Simulation summary

DFT-r2SCAN gives V<sub>6</sub>CoRu<sub>5</sub> (space group No. 71) a saturation magnetic polarisation J<sub>s</sub> of 0.43 T and a degree of spin polarisation at the Fermi energy of 70 %.
r2SCAN+U gives CeInGa<sub>2</sub>I<sub>6</sub> (space group No. 146) a total magnetic moment per atom of 0.10 μ_B/atom.
DFT-r2SCAN predicts that BaMg<sub>2</sub>RuGa (space group No. 123) has a number of electrons in occupied 5p states per Ba atom of 6.0, a centroid of the occupied Ba 5p PDOS (E<sub>F</sub> = 0) of -14.05 eV, a number of electrons in occupied 4d states per Ru atom of 8.1, a centroid of the occupied Ru 4d PDOS (E<sub>F</sub> = 0) of -1.64 eV, a number of electrons in occupied 4s states per Ga atom of 1.5 and a centroid of the occupied Ga 4s PDOS (E<sub>F</sub> = 0) of -5.74 eV.
DFT-r2SCAN gives Sc9HfZr2 (space group P4/mmm) a D(E<sub>F</sub>) of 1.18 per eV per atom.
r2SCAN+rVV10 predicts that La<sub>6</sub>Al<sub>2</sub>SiSe<sub>14</sub> (space group No. 143) has a mean atomic volume of 26.2 Å3/atom.
r2SCAN+rVV10 predicts that C5H6AgN3O3 (space group P1) has an in-plane effective electron mass m*<sub>e</sub>,∥ of 3.6 m_e, an electron density-of-states effective mass of 3.1 m_e, an electron effective density of states (Nc) at 300 K of 1.4e+20 cm⁻³, an energy difference between the first and second conduction bands of 0.09 eV, an effective mass (holes) of 7.5 m_e and an in-plane effective mass of holes of 24 m_e.
DFT-r2SCAN predicts that La<sub>2</sub>MgZn<sub>4</sub>Ga<sub>3</sub> (space group No. 115) has an imaginary dielectric function ε<sub>2</sub> (interband only) at 3 eV of 15 and an imaginary dielectric function ε<sub>2</sub> (interband only) at 5 eV of 7.6.
r2SCAN+rVV10 predicts that Re<sub>2</sub>O<sub>5</sub>(SO<sub>4</sub>)<sub>2</sub> (space group No. 57) has a ⟨q<sub>Bader</sub>⟩(Re) of 3.05 e, a ⟨q<sub>Bader</sub>⟩(S) of 4.06 e and a ⟨q<sub>Bader</sub>⟩(O) of -1.09 e.